Calculated properties

## Sr2P2S6 (#14), missing phosphorus atom (VP), at the defect's most favorable μ limit
r2SCAN with HSE06 band edges results
remark: further charges may be stable
formation energy with Fermi level in mid gap: 1.72 eV

## Cs2Ac2ZrSe6 (#12), hydrogen interstitial defect (H_i), at the defect's most favorable μ limit
r2SCAN+rVV10 with HSE06 band edges results
formation energy with Fermi level at valence band top (charge +1): 0.07 eV
formation energy with Fermi level at valence band top (charge -1): 3.39 eV